1. pristine molybdenum (110) substrate, C atom (bonded to 2 H, N and C; C-N 1.46 Å, C-C 1.53 Å; one of 2 alike) of intact adsorbed Hf(NEt2)4, surface concentration Γ = 0.65 nm⁻²: r2SCAN ΔSCF on r2SCAN+rVV10 geometries (remark: its lab check passed, but had no case like this; the hole is probably overscreened in this small cell; a charge-transfer final state, so the main line may lie higher) C 1s BE (vs. E_F, one-point calibration to experiment) 286.17 eV
2. first transition state in the aqueous oxidation of the Ge-Si bond of GeH(OH)2-SiH3 (a cluster model of SiGe) by H2O2 with NH3, 3 further explicit waters, etchant at 1 mol/L, its parts already together, multistep oxidation; at this point: Si-O forms and H transfer: ωB97M-V/SMD//B3LYP-D4 bond order (Wiberg) of the Ge–Si linkage to the departing fragment 0.95, partial charge on the central Ge from IAO population analysis 0.99 e, leaving-silicon IAO charge 0.47 e
3. HCl/Si(100) at a coverage of 5.1 HCl per nm², starting from the clean p(2×2) buckled-dimer surface, reaction HCl(g) → HCl(surface, split or whole), surface area of 1.18 nm² per cell: RPBE//r2SCAN+rVV10 (remark: r2SCAN+rVV10 missed its lab check on metals; a rebuilt layer, which a real surface needn't reach) average reaction energy from 3.4 per nm² to this coverage -0.52 eV
4. pristine cobalt (0001) substrate, surface Co atom (bonded to 9 Co, and to S of the adsorbate; 0.1 Å above the adsorbate-free surface's top heavy atom; one of 2 alike) beside intact adsorbed PhSH, surface concentration Γ = 1.19 nm⁻²: PBEsol ΔSCF on r2SCAN+rVV10 geometries (remark: its lab check passed, but had no case like this; at best metastable, as a reacted form is lower; about the mean of a spin-split line) Co 2p3/2 BE shift from the substrate signal -0.13 eV
5. SnZn2O4 (P4122, #91), Y at the Sn position (Y_Sn), μ_i = μ_i(pure element) for every species: rev-vdW-DF2 with HSE06 band edges (remark: not checked against measurements) defect formation energy at mid-gap -2.64 eV, defect charge state q (E_F at midgap) -1 e
6. bixbyite Y2O3, Si–H defect pair (Si_Y–H_i), C3 geometry, q = 0: r²SCAN (remark: the structure may be metastable in r2SCAN) d(Si–H) at the defect 1.451 Å, total spin moment m_spin 0 μB
7. Zn4SeS3 (P-43m, #215), interstitial Mg atom (Mg_i), atomically ordered alloy: r²SCAN (remark: the guest may have taken a host atom's site) shortest Mg–S separation, defect charge 0 2.41 Å
8. reaction Ir(cod)(Cp)* + O* → Ir(Cp)* + cyclo[CH(O)CH2CH2CHCHCH2CH2CH]* on Ir(100), cod: 1,5-cyclooctadiene: rev-vdW-DF2 (remark: this method missed its lab check; the path may rise further; only an estimate, as no saddle converged) reaction barrier referenced to the separately adsorbed reactants 2.05 eV
9. ZnO, Ir at the Zn position (Ir_Zn), charge +2, spin 1/2, about Cs symmetry, nucleus: Ir with 5 O at 1.92 to 2.07 Å, part of the defect and with the most spin: HSE (remark: transition-metal guests' couplings missed their lab check; sensitive to the k-mesh; much of the isotropic part may be the PAW potential's error; the PAW potential made test molecules' isotropic parts too large; rough, as it's sensitive to the k-mesh; the orbital term is left out, and may be large; the isotropic part lacks core polarization; in a test radical the isotropic part was over 25% off the all-electron value) isotropic ¹⁹³Ir hyperfine coupling a -41.3 MHz
10. amorphous In-Ga oxide (In:Ga = 1:5), O atom (bonded to 2 Ga at 1.79 to 1.82 Å), defect-free, quenched sample 5: LAK on r2SCAN geometries (remark: such values missed their lab check; a learned potential made the glass; the sign means little, as η is near 1) nuclear quadrupole coupling constant C_Q of ¹⁷O 4.48 MHz
11. 4H-SiC (P63mc), Sc on Si's site next to interstitial F, 4H polytype, charge -2, on the Si site with 4 C at 1.88 to 1.89 Å, atom: Sc with 4 C at 2.13 to 2.18 Å and 1 F at 2.21 Å, part of the defect: r2SCAN ΔSCF (remark: such values missed their lab check, which had only other elements) Sc 2p core-level binding energy shift relative to substitutional Sc on the Si site in charge state -1 -0.37 eV, initial-state Sc 2p binding-energy shift with respect to the Sc_Si defect with charge -1 -0.30 eV, final-state component of the Sc 2p CLS (vs. Sc_Si with q = -1) -0.07 eV
12. amorphous Ga-Zn oxide (Ga:Zn = 1:5), Zn atom (bonded to 4 O; 3.81 Å from the defect) at an O vacancy (charge 0; the missing O was bonded to 1 Ga and 2 Zn; nearest metals Ga at 1.5 Å, Zn at 1.5 Å, Zn at 2.2 Å, Zn at 3.2 Å and Zn at 3.6 Å): HSE06 on r2SCAN geometries (remark: such values missed their lab check; a learned potential made the glass) ⁶⁷Zn C_Q 28.4 MHz